First-principles data

* MgTe₂O₅ [Pbcn]: r2SCANh high-frequency dielectric constant 3.95, lowest Γ-point optical vibrational wavenumber 41 1/cm, highest phonon frequency at Γ with the non-analytical term correction 833 1/cm
* stannite Cu2ZnSiS4 [I-42m]: r2SCANh high-frequency dielectric constant 6.19, lowest Γ-point optical vibrational wavenumber 85 1/cm, highest phonon frequency at Γ with the non-analytical term correction 542 1/cm
* DyGaO3 [Pnma]: r²SCAN high-frequency dielectric constant 4.21
* Cu₂SiS₃ [Cmc2₁]: B3LYP high-frequency dielectric constant 6.31, lowest Γ-point optical vibrational wavenumber 63 1/cm, highest phonon frequency at Γ with the non-analytical term correction 580 1/cm